First-principles data

According to ωB97X-D3(BJ), gaseous InCl(AsH3) (name: (arsine)chloroindium) has a charge on the In atom from Hirshfeld population analysis (HPA) of 0.29 e, a charge on the Cl atom from Hirshfeld population analysis (HPA) of -0.37 e and a Hirshfeld charge on the arsine ligand of 0.08 e.
At the ωB97X-D3(BJ) level, gaseous InCl2(NH3) (name: amminedichloroindium) shows a charge on the In atom from Hirshfeld population analysis (HPA) of 0.40 e, a Hirshfeld charge per Cl atom of -0.32 e, a partial charge carried by the NH₃ ligand in the Hirshfeld scheme of 0.25 e, a Hirshfeld ρs(In) of 0.71, an integrated spin density on each Cl atom (Hirshfeld partitioning) of 0.12 and a sum of Hirshfeld atomic spin populations over the NH3 ligand of 0.05.
At the ωB97X-D3(BJ) level, gaseous InMe(OSiMe3)⁺ (singlet, cation of: methyl(trimethylsiloxo)indium) shows a charge on the In atom from Hirshfeld population analysis (HPA) of 0.94 e, a Hirshfeld charge on the CH₃ ligand of 0.06 e and a Hirshfeld charge on the trimethylsiloxo ligand of -0.01 e.